When vanadium rhenium arsenide (VReAs) in P4/nmm, no. 129 is calculated with PET-MAD-S 1.6 (machine-learned potential), the ω_max(Γ) of the simulation cell is 361.7 cm-1. When Ga2In2BN5 in Imm2, no. 44 is calculated with TPSS, the calculated bandgap energy is 0.66 eV. When ordered InAs0.25P0.25Sb0.5 in I-4, no. 82 is calculated with HSE06, the E_f is -0.27 eV per atom. We ran BEEF-vdW on InSiTe3 in P-31m, no. 162 and found that its E_f is -0.21 eV per atom.